DFT results

PBEsol run on B2K3NbO12Ta2 [Amm2, no. 38], neutral oxygen vacancy (site 4 of 7), 40-atom supercell, referenced to the pure elements finished: E_f = 5.75 eV
r2SCAN run on Mo3S6Se2W [Pm, no. 6], substitutional bismuth on the sulfur site (site 1 of 6), 8.33% Bi doping (remark: doubtful: the moment doesn't fit the electron count, so bands are partly filled on this k-mesh) finished: total spin magnetic moment of the cell = 0.887 Bohr magnetons, maximum spin magnetic moment on a single atom = 0.140 Bohr magnetons
PBE+D3(BJ) run on AgBiK2 [Cmcm, no. 63] finished: harmonic mean of the directional hole effective masses = 1.718 mₑ
PBE run on HfZrC2 [Pmmn], (010) surface, 7.0 Å film finished: mean density of states in a window of roughly ±0.2 eV centred on EF = 0.168 states/eV per atom
MACE-MPA-0 (machine-learned potential) run on Ti2NbVSi8 [C222] finished: Hill-averaged shear modulus GH = 115.9 GPa, VRH Young's modulus = 281.1 GPa, maximum phonon frequency at Γ (simulation cell) = 400.7 cm^-1, energy relative to the composition-weighted average of TiVSi4 and TiNbSi4 in their F222 forms = -3.853 meV atom⁻¹
r2SCAN+rVV10 run on Al3Co [P4/mmm, no. 123], substitutional manganese on the cobalt site, 1-in-8 replacement finished: energy of substitution = 0.64 eV
PW91 run on (11-20)-oriented Hf2NiPtSn2 surface [R3m, no. 160], 4.4-Å-thick slab finished: calculated direct band gap = 0.371 eV
r2SCAN run on PbSi2CGe2 [Cm] finished: ρ = 5.807 g cm⁻³, mean nearest-neighbor separation = 2.218 Å, length of lattice vector a = 17.12 Å, length of lattice vector b = 3.630 Å, unit cell dimension c = 7.936 Å, conventional-cell β = 102.7 degrees
LAK run on WMoO6 [Pm], sheet, 1 layer (remark: doubtful) finished: ionization potential = 8.54 eV
HSE06 run on AlAsGa3P3 [P3m1, no. 156], neutral gallium vacancy (next to 3 As and 1 P), calculated in a cell of 32 atoms (remark: doubtful) finished: total spin magnetic moment of the cell = 0.000 Bohr magnetons, maximum spin magnetic moment on a single atom = 0.000 Bohr magnetons
LDA run on S5Sn4Te3 [Cm, no. 8] finished: mean density of states in a window of roughly ±0.4 eV centred on EF = 0.238 states/eV per atom
r2SCAN run on BeBr2 [Ibam, no. 72], neutral beryllium vacancy, 30-atom cell, Br-rich growth conditions (remark: doubtful: it includes the strain energy of another functional's geometry) finished: E_f = 1.03 eV